First-principles data

When Ta6NbWC4N4 (Fmm2, #42) is calculated with N12 (remark: doubtful: it includes the strain energy of another functional's geometry), the energy of mixing from Ta3NbC2N2 and Ta3WC2N2 in the Pmm2 structure is -2.758 meV/atom.